1. Ru(acac)3 adsorbate on the (101̄5) face of Ru bearing an adlayer of 5.9 aluminum atoms per square nanometer, 1.69 nm² cell, acac: acetylacetonate: optB88-vdW//rev-vdW-DF2 (remark: the same calculation in rev-vdW-DF2 missed its lab check on clean surfaces; the clean surface was searched harder than the layer; it binds differently on the clean surface) ΔΔE_ads vs. clean surface (positive = weaker binding) 2.75 eV
2. MoCp2Cl2 adsorbed on Mo(110) precovered with 11.4 O per nm², slab area 1.75 × 10⁻¹⁴ cm² per cell: r2SCAN+rVV10//rev-vdW-DF2 (remark: the same calculation in rev-vdW-DF2 missed its lab check on clean surfaces; an adsorbed state may be short-lived; it may split as it lands; the layer has a lower arrangement that the search missed; it binds differently on the clean surface) ΔΔE_ads vs. clean surface (positive = weaker binding) 0.55 eV